First-principles data

We ran HSE06 on the SrMn(CO3)2(10-14) surface [R-3] (outermost layer O, subsurface O and SrMnC2O2, from the bulk band edges) and found that its CBM depth below vacuum is 0.8 eV.
We ran r2SCAN on the NbP2S8(001) surface [P-4n2] (outermost layer S, subsurface 2 S, P and S, from the bulk band edges) and found that its CBM depth below vacuum is 4.0 eV.
We ran HSE06 on the (11-1) surface of CsHg5Cl11 [C2/m] (ending in half a plane of CsCl2 over Cl, from the bulk band edges) and found that its CBM depth below vacuum is 3.6 eV.
When the (111) surface of CdRh2O4 [Fd-3m] (ending in half a plane of Rh over Cd, from the bulk band edges) is calculated with HSE06, the CBM depth below vacuum is 1.7 eV.